Crystal & Symmetry & Case & Functional & Result \\
\hline
Ni$_{2}$PSiY & #107 & (100) face, 7.7 Å film & MS-B86bl & N(E) within ~0.2 eV of E$_{F}$ 0.624 states/eV per atom \\
MoV$_{3}$W$_{3}$ & #2 & (100) face, 9.2 Å film & LDA & N(E) within ~0.2 eV of E$_{F}$ 0.783 states/eV per atom \\
Ti4NbN4 & I4/m & (100) surface, 10.0 Å film & r2SCAN & N(E) within ~0.2 eV of E$_{F}$ 0.522 states/eV per atom \\
Au$_{5}$LaY$_{4}$ & #123 & - & PBEsol & N(E) within ~0.2 eV of E$_{F}$ 0.677 states/eV per atom; Voigt–Reuss–Hill shear modulus 32.23 GPa; isotropic Young's modulus in the Voigt–Reuss–Hill (VRH) scheme 86.56 GPa; second-order elastic constant C$_{11}$ 132.8 GPa; second-order elastic constant C$_{12}$ 68.41 GPa; second-order elastic constant C$_{13}$ 73.30 GPa \\
CuGeHfSi & #129 & (100) face, 11.1 Å film & r2SCAN & N(E) within ~0.2 eV of E$_{F}$ 0.413 states/eV per atom \\
Ir$_{5}$Mo & #12 & (110) face, 10.4 Å film & HSE06 & N(E) within ~0.2 eV of E$_{F}$ 0.722 states/eV per atom \\
CoIr & #62 & (001) face, 10.3 Å film & PBEsol & N(E) within ~0.2 eV of E$_{F}$ 1.572 states/eV per atom; near-E$_{F}$ spin polarization -18.74 %; highest spin moment of any atom 1.733 Bohr magnetons \\
AuBiInNi$_{3}$ & #156 & (11-20) face, 6.6 Å film & r2SCAN+rVV10 & N(E) within ~0.2 eV of E$_{F}$ 0.678 states/eV per atom \\
Pd4Al & P213 & (001) surface, 6.6 Å film & r2SCAN & N(E) within ~0.2 eV of E$_{F}$ 0.560 states/eV per atom \\
CuNi$_{2}$Ti & #59 & (001) face, 8.7 Å film & PBEsol & N(E) within ~0.2 eV of E$_{F}$ 0.667 states/eV per atom \\
HfSnSe2Te2 & C2/m & (100) surface, 12.4 Å film & HSE06 & N(E) within ~0.2 eV of E$_{F}$ 0.193 states/eV per atom \\
Ni$_{5}$Ta & #12 & (100) face, 11.4 Å film & PBEsol & N(E) within ~0.2 eV of E$_{F}$ 1.011 states/eV per atom \\
ZrFeNiSi2 & I-4m2 & - & HSE06 & N(E) within ~0.2 eV of E$_{F}$ 0.320 states/eV per atom \\
CNb$_{2}$SSe & #156 & two-dimensional (2D) nanosheet, 3 layers & HSE06+D3(BJ) & N(E) within ~0.2 eV of E$_{F}$ 0.220 states/eV per atom \\
Mg$_{4}$RhSc$_{5}$ & #123 & (110) face, 9.2 Å film & HSE06 & N(E) within ~0.2 eV of E$_{F}$ 0.731 states/eV per atom \\
AlAu$_{2}$LaZn & - & film with its surfaces parallel to the (100) planes, about 8 Å thick, with Ga for the outermost Al & HSE06 & N(E) within ~0.2 eV of E$_{F}$ 0.562 states/eV per atom \\